DFT results

Q: What does derived from the RPA on the volume (on r²SCAN's orbitals) give for ThC (thorium monocarbide) (C2/m, No. 12)?
A: The Th mass concentration at the RPA equilibrium volume is 10.21 g cm⁻³.